Calculated properties

Pd2Sc6S (P21/c, No. 14)
functional: r2SCAN
formation energy from the elements: -0.8 eV atom⁻¹

ScTi3 (Pmmn)
functional: r2SCAN
formation energy from the elements: 0.1 eV atom⁻¹

Zn2TcZr3 (P4/mmm, No. 123)
functional: r2SCAN
formation energy from the elements: -0.4 eV atom⁻¹

AlCo2NaF8 (P2/m, No. 10)
functional: r2SCAN+U
formation energy from the elements: -3.0 eV atom⁻¹

FeMn4Zr5 (P4/mmm, No. 123)
functional: r2SCAN
formation energy from the elements: 0.0 eV atom⁻¹

Cu2RbCs3F9 (P-3m1, No. 164)
functional: r2SCAN
formation energy from the elements: -2.5 eV atom⁻¹

CuCa2GeSi2 (Fmmm, No. 69)
functional: r2SCAN
formation energy from the elements: -0.6 eV atom⁻¹

Pt5Mn (P-62m, No. 189)
functional: r2SCAN
formation energy from the elements: -0.3 eV atom⁻¹

Au2La8C (C2/m, No. 12)
functional: r2SCAN
formation energy from the elements: -0.4 eV atom⁻¹

C5H4N2O3S2 (P-1, No. 2)
functional: r2SCAN+rVV10
formation energy from the elements: -0.4 eV atom⁻¹

Cr2ScYO8 (F222, No. 22)
functional: r2SCAN+U
formation energy from the elements: -2.7 eV atom⁻¹

Sn3Zn4Ca (P4/mmm, No. 123)
functional: r2SCAN
formation energy from the elements: -0.1 eV atom⁻¹